Computed values

| Compound | Method | Remark | Result |
|---|---|---|---|
| O/Al(111) system at an applied strain of +3% | r2SCAN (our DFT code, free layers: 2, k points: 12, layers: 4) | - | O adsorption energy at 1/4 ML -4.65 eV; O adsorption energy from 1/4 to 1/2 ML -5.14 eV; change in work function at 1/4 ML -0.11 eV; upright O vibration at 1/4 ML 385 cm⁻¹ |
| O–Si(IV)–O route for oxygen transport in non-crystalline SiO₂ (structure C, around site 60, 131° and 129° Si–O–Si linkages) | PET-MAD (a learned potential) | - | formation energy relative to the atom in crystalline Si 4.33 eV; energy change in the hop 0.177 eV |
| oxygen on Rh(111) at +3.5% strain | r2SCAN (VASP) | - | O adsorption energy at 1/4 ML -2.13 eV; O adsorption energy from 1/4 to 1/2 ML -1.69 eV; O adsorption energy from 1/2 to 1 ML -1.07 eV |
| P hopping along O-Si⁴⁺-O at a Si(110)/SiO2 interface, model C (around 4: Si-O-Si 129° and 130°) at -4.0% strain | PET-MAD (a learned potential) | - | formation energy relative to the atom in crystalline Si 4.61 eV; energy change in the hop -0.307 eV |
| Ga migration along O-Si⁴⁺-O at the Si(110)/SiO₂ interface under -1.2% strain (model A, around site 40, Si-O-Si angles 160° and 117°) | PET-MAD (a learned potential) | - | formation energy relative to the atom in crystalline Si 3.62 eV; energy change in the hop 1.05 eV |
| (10-13) ruthenium grain boundary with one atom removed from the large-volume site per 2-fold cell | PET-MAD (a learned potential) | - | segregation energy per defect 0.364 eV; boundary energy 1.56 J/m²; excess volume 0.389 Å |
| P_Si at the a-Co₀.₅₀Si₀.₅₀/Si contact (plane 4, site 1, 4 Si neighbours, sample 3) | r²SCAN | - | volume added by the dopant -1.71 Å³; energy left once the dopant is taken out -0.022 eV; volume change left once the dopant is taken out, in size 0.45 Å³ |
| Si hopping along O-Si⁴⁺-O in amorphous SiO2, model C (around 33: Si-O-Si 126° and 155°) | HSE06 | - | formation energy relative to the atom in crystalline Si 3.68 eV; energy change in the hop 0.192 eV; migration barrier 1.76 eV |
| Si(III)–GeH₂–Si(IV) migration path of O at the Si(111)–SiO₂ boundary (structure A, bridging O replaced by GeH₂, across site 22, Si–O–Si = 141°, +2.0% strain) | r2SCAN (VASP, on a learned potential's structure, mesh: 2) | - | formation energy relative to the atom in crystalline Si -0.382 eV; energy change in the hop -0.193 eV |
| insertion of SiH(OH) into the H₃Si–OSiH₃ bond | MP2 (PySCF) | - | insertion barrier -4.74 kJ/mol; reaction energy -197.94 kJ/mol |
| Σ19(116) grain boundary in Cu with C in hole 1 and O in hole 2 and C for its roomy atom | PET-MAD (a learned potential) | - | segregation energy per defect -1.06 eV; boundary energy -0.505 J/m²; excess volume 0.743 Å |
| Σ3 twist (110) grain boundary in Mo with S in hole 1 and its roomy atom taken out and its tight atom taken out, in a 2-fold cell | PET-MAD (a learned potential) | - | segregation energy per defect -1.30 eV; excess volume 0.576 Å |
| Si hopping along C(for Si²⁺)-O-Si³⁺ at a Si(001)/SiO2 interface, model A (across 18: Si-O-Si 144°) | PET-MAD (a learned potential) | - | formation energy relative to the atom in crystalline Si 1.98 eV; energy change in the hop 2.42 eV |
| O2 on Co(0001), with oxygen at 1/4 ML | the mean of r2SCAN and BEEF-vdW | may be unconverged | work function before O2 arrives 5.73 eV |
| boron replacing silicon at site 2 (surrounded by 1 Ti and 4 Si) in atomic plane 1 of sample 3 of an amorphous Ti₀.₃₃Si₀.₆₇ contact on silicon | r2SCAN (VASP, relaxed) | - | segregation energy from the bulk -0.419 eV; shift of the electron barrier -0.0179 eV; volume added by the dopant -18.5 Å³ |
| B for Si in plane 2 (site 1, with 4 Si as neighbours) at a contact of amorphous Zr0.50Si0.50 on Si, sample 3 | r2SCAN (VASP, relaxed) | - | segregation energy from the bulk -0.636 eV; shift of the electron barrier 0.334 eV; volume added by the dopant -12.8 Å³ |
| Ru (10-11) GB + 2 B (interstitial, sites 1 and 3) | LDA (CP2K, on a learned potential's structure) | - | specific resistance 0.7194 fΩ m² |
| oxygen adlayer on a V(110) slab at -4.95% strain with the second metal layer replaced by Cu | PET-MAD (a learned potential) | - | O adsorption energy at 1/4 ML -6.30 eV; O adsorption energy from 1/4 to 1/2 ML -5.48 eV; O adsorption energy from 1/2 to 1 ML -3.85 eV; upright O vibration at 1/4 ML 496 cm⁻¹ |
| O2 on a monolayer of Os on Co(0001) at +7% strain, with oxygen at 3/4 ML | BEEF-vdW (Quantum ESPRESSO) | may be unconverged | work function before O2 arrives 6.40 eV |
| Σ = 3 (112) boundary in copper (form II) | PET-MAD (a learned potential) | - | boundary energy 1.04 J/m²; excess volume 0.289 Å |
| palladium diffusing along Si⁴⁺–O–Si⁴⁺ bridge 5 (∠Si–O–Si = 115°) in model D of amorphous SiO₂ | PET-MAD (a learned potential) | - | formation energy relative to the atom in crystalline Si 3.46 eV; migration barrier 0 eV |
| Se substituting for Ge in atomic layer 1 (site 7, coordinated by 3 Ti, 2 Ge and 1 Si) in wide sample 3 of the interface between Si₀.₅Ge₀.₅ and amorphous Ti₀.₅₀(Si,Ge)0.50 | a tunnelling model on HSE06 + SOC | - | log10 of the contact resistivity in Ω cm² -8.90 |
| Σ7(123) grain boundary in Mo (structure 2) with C at interstitial site 2 | r²SCAN | - | segregation energy per defect -1.89 eV; excess volume 0.365 Å; specific resistance 0.8324 fΩ m² |
| interstitial Se in the amorphous film of an a-Ti₀.₅₀Si₀.₅₀/Si contact (site 1, 1 Ti and 7 Si neighbors, wide sample 6) | r²SCAN | - | volume added by the dopant 24.5 Å³; energy left once the dopant is taken out 0.0012 eV; volume change left once the dopant is taken out, in size 0.16 Å³ |
| carbon replacing silicon at site 3 (surrounded by 1 Ti and 4 Si) in atomic plane 2 of sample 1 of an amorphous Ti₀.₆₂Si₀.₃₈ contact on silicon | a tunnelling model on r2SCAN (our DFT code, unrelaxed) | - | log10 of the contact resistivity in Ω cm² -9.21 |
| Sb_Si at the a-Ti₀.₆₂Si₀.₃₈/Si contact (plane 2, site 1, 4 Si neighbours, sample 2) | r2SCAN (VASP, relaxed) | - | segregation energy from the bulk -0.901 eV; shift of the electron barrier -0.0785 eV; volume added by the dopant 9.99 Å³ |
| a Σ3(111) grain boundary in Cu with C in hole 2 and C in hole 3 and its roomy atom taken out and its tight atom taken out, in a 3-fold cell | r2SCAN (our DFT code, relaxing) | - | segregation energy per defect -0.798 eV; boundary energy -0.814 J/m²; excess volume 1.30 Å; specific resistance 0.9416 fΩ m² |
| B hopping along Si³⁺-O-C(for Si³⁺) at a Si(110)/SiO2 interface, model E (across 21: Si-O-Si 139°) with charge +1 | r2SCAN (VASP, on a learned potential's structure) | - | formation energy relative to the atom in crystalline Si and a host with the same charge 1.03 eV; energy change in the hop -2.15 eV |
| Σ13(134) grain boundary in Mo with a vacancy at the loose site | PET-MAD (a learned potential) | - | segregation energy per defect -2.13 eV; boundary energy 2.07 J/m²; excess volume 0.193 Å |
| substitutional Ga dopant on the Si site with 7 Ti and 2 Si neighbours (site 11) in an amorphous Ti₀.₅₀(Si,Ge)0.50 contact layer on Si₀.₅Ge₀.₅ (sample 7) | r2SCAN (VASP, relaxed) | - | segregation energy from the bulk -0.143 eV; shift of the electron barrier 0.0312 eV; volume added by the dopant 1.99 Å³ |
| oxygen adsorbed on a single atomic layer of platinum over rhodium on ruthenium (0001) subjected to +2% strain | PET-MAD (a learned potential) | - | O adsorption energy at 1/4 ML -1.71 eV; O adsorption energy from 1/4 to 1/2 ML -1.14 eV; O adsorption energy from 1/2 to 1 ML 0.0488 eV; upright O vibration at 1/4 ML 428 cm⁻¹ |
| antimony replacing silicon at site 2 (surrounded by 2 Ge and 2 Si) in atomic layer 4 of sample 13 of an amorphous Ti₀.₅₀(Si,Ge)0.50 contact on Si₀.₅Ge₀.₅ | PET-MAD (a learned potential, unrelaxed) | - | segregation energy from the bulk -0.297 eV |